{"formula": "C7H8AuBrN2", "sg": "P-1, #2", "xc": "r2SCAN+rVV10", "2p-projected electron count per C site in the occupied bands": 2.8, "mean energy of the filled carbon 2p states measured from the valence band edge [eV]": -4.90, "4p-projected electron count per Br site in the occupied bands": 5.6, "mean energy of the filled bromine 4p states measured from the valence band edge [eV]": -1.37}
{"formula": "CeCs2Cl5", "sg": "Pnma, #62", "xc": "r2SCAN+U", "magnetic moment on the cerium atom [Bohr magnetons]": 0.99}
{"formula": "Fe3YBa2O8", "sg": "P4/mmm, #123", "xc": "r2SCAN+U", "mean Ba Bader volume [Å3]": 21.3, "mean Y Bader volume [Å3]": 12.1, "mean Fe Bader volume [Å3]": 8.3, "mean O Bader volume [Å3]": 12.8}
{"formula": "NaLiInBr3", "sg": "P21/m", "xc": "r2SCAN+rVV10", "minimum Li–Br interatomic distance [Å]": 2.49, "minimum Na–Br interatomic distance [Å]": 2.89, "minimum In–Br interatomic distance [Å]": 3.14}
{"formula": "Zn3Mn2Ti4C3", "sg": "C2/c, #15", "xc": "DFT (r2SCAN)", "orbital-resolved DOS at EF for Ti 3d (eV⁻¹ per Ti atom)": 0.60, "orbital-resolved DOS at EF for Mn 3d (eV⁻¹ per Mn atom)": 0.48, "orbital-resolved DOS at EF for Zn 3d (eV⁻¹ per Zn atom)": 0.010, "orbital-resolved DOS at EF for C 2p (eV⁻¹ per C atom)": 0.078}
{"formula": "AgYBaF6", "sg": "P-31c, #163", "xc": "DFT (r2SCAN)", "avg. Bader charge (Ag) [e]": 0.77, "avg. Bader charge (Ba) [e]": 1.76, "avg. Bader charge (Y) [e]": 2.38, "avg. Bader charge (F) [e]": -0.82}
{"formula": "Al3Pt4MgCa2", "sg": "P-4m2, #115", "xc": "DFT (r2SCAN)", "minimum Pt–Al interatomic distance [Å]": 2.48, "minimum Mg–Pt interatomic distance [Å]": 2.60, "minimum Ca–Pt interatomic distance [Å]": 3.18}
{"formula": "K2CaMgH6", "sg": "Fm-3m", "xc": "DFT (r2SCAN)", "minimum Mg–H interatomic distance [Å]": 1.98, "minimum Ca–H interatomic distance [Å]": 2.23, "minimum K–H interatomic distance [Å]": 2.98}